## PtCd3 (space group I4/mmm)
DFT-PBEsol results
energy of formation: -0.21 eV per atom

## YPd2In3 (space group No. 191)
DFT-PBEsol results
energy of formation: -0.55 eV per atom

## chlorogermane (space group No. 36)
rVV10 results
energy of formation: -0.22 eV per atom

## MnTiCl6 (space group No. 148)
SCAN results
remark: doubtful: it includes the strain energy of another functional's geometry
energy of formation: -1.70 eV per atom

## Nb4HgC2As (space group P-6m2)
PET-OMAD-S (machine-learned potential) results
energy of formation: -0.59 eV per atom

## GaAl2Bi3 (space group No. 156)
DFT (r2SCAN) results
energy of formation: -0.01 eV per atom

## Mg3Zn2Te5 (space group No. 8)
DFT (r2SCAN) results
remark: doubtful: it includes the strain energy of another functional's geometry
energy of formation: -0.85 eV per atom

## Li2MgCoN2 (space group No. 160)
DFT (r2SCAN) results
remark: not the ground state; doubtful
energy of formation: -0.48 eV per atom

## Ni7Sn3 (space group C2/m)
DFT-PBEsol results
energy of formation: -0.18 eV per atom

## Co2NiPd3 (space group No. 156)
DFT (LDA) results
remark: doubtful: it includes the strain energy of another functional's geometry
energy of formation: 0.11 eV per atom

## Cd5SSe3Te (space group No. 107)
DFT (r2SCAN) results
energy of formation: -0.58 eV per atom

## Y3Ge7 (space group No. 65)
DFT-PBEsol results
energy of formation: -0.61 eV per atom